- C4H5CuN2S3 in P21/c: r2SCAN+rVV10 nearest neighbours (N–H) 1.02 Å, nearest neighbours (C–H) 1.09 Å, nearest neighbours (C–N) 1.18 Å, nearest neighbours (C–S) 1.64 Å, nearest neighbours (Cu–N) 1.91 Å
- Ag6InO8(NO3) in Fmm2: r²SCAN energy of formation -0.4 eV/atom
- Sc6MoAs2 in P-62m: r²SCAN energy of formation -0.7 eV/atom
- Y6Zn5Sn in Cmmm, 119Sn Mössbauer spectroscopy: r²SCAN isomer shift against CaSnO3 or SnO2 (Sn) 1.85 mm/s, quadrupole splitting (Sn) 0.19 mm/s, field gradient Vzz (Sn) -2.23 ×10²¹ V/m², field gradient's asymmetry (Sn) 0.55
- MnPt3Al in C2/c: r²SCAN electrons per atom (filled shells, Mn 3d) 5.5, band centre from the Fermi level (filled shells, Mn 3d) -3.18 eV, electrons per atom (filled shells, Pt 5d) 9.1, band centre from the Fermi level (filled shells, Pt 5d) -3.58 eV, electrons per atom (filled shells, Al 3p) 2.3, band centre from the Fermi level (filled shells, Al 3p) -4.60 eV
- TiIr in P4/mmm: r²SCAN interband ε2 (0.5 eV) 5.2, interband ε2 (0.75 eV) 6.3, interband ε2 (1 eV) 6.5, interband ε2 (1.25 eV) 13, interband ε2 (1.5 eV) 19, interband ε2 (2 eV) 26
- Ca2MnRuO6 in P21/c: HSE06 calculated gap of one spin 3.30 eV
- BaAs in P-62m: r2SCAN+rVV10 elastic constant (C11) 59.2 GPa, elastic constant (C12) 30.1 GPa, elastic constant (C13) 26.5 GPa, elastic constant (C33) 57.4 GPa, elastic constant (C44) 23.6 GPa
- C3H10Cl2N2O4 in P-1: r2SCAN+rVV10 elastic constant (C11) 23.6 GPa, elastic constant (C12) 17.6 GPa, elastic constant (C13) 11.9 GPa, elastic constant (C22) 31.9 GPa, elastic constant (C23) 6.3 GPa, elastic constant (C33) 30.0 GPa
- Sr5Pt2Ag in I4/mcm: r²SCAN unscreened plasma energy of free electrons 2.41 eV, least unscreened plasma energy over polarisations 2.21 eV, lowest plasmon 5.33 eV, plasmonic quality −ε1/ε2 at 633 nm 0.50, sunlight absorbed by an opaque piece 44 %, daylight through a 10 nm film 43 %
- NaCuS2 in Pnnm: r²SCAN distance to the next valence band 0.00 eV
- CsLiTcBr6 in P312: r2SCAN+rVV10 nearest neighbours (Tc–Br) 2.52 Å, nearest neighbours (Li–Br) 2.68 Å, nearest neighbours (Cs–Br) 3.56 Å
- C15H14N2O in P21: r2SCAN+rVV10 mean Bader basin volume (C) 10.3 Å³, mean Bader basin volume (H) 6.3 Å³, mean Bader basin volume (O) 17.3 Å³, mean Bader basin volume (N) 14.1 Å³
- BaSrIrCu in R3m: r2SCAN+rVV10 bulk modulus 28 GPa
- Hf3NbC4 in Cmmm: r²SCAN states at the Fermi level 0.19 per eV per atom
- CsPu3F9 in Amm2: r²SCAN electron density of states mass 14 m_e, effective density of conduction states at 300 K 1.3e+21 per cm³, distance to the next conduction band of its spin 0.00 eV, distance to the conduction bottom of the other spin 0.29 eV, hole mass 3.1 m_e, hole density of states mass 2.8 m_e